DFT results

GaN(0001), with three F for every four top Ga atoms, after adsorbing 1.9 HF per nm², 1.05 nm² cell | r²SCAN+rVV10 (remark: a rebuilt layer, which a real surface needn't reach; from a provisional projection; the polar slab has an unscreened field) | ⟨ICOHP⟩ of intact N–Ga back bonds before modification (lifted surface N bearing 2 added H): -5.80 eV | mean ICOHP of unbroken N–Ga backbonds after surface modification (lifted surface N bound to 2 added H): -4.97 eV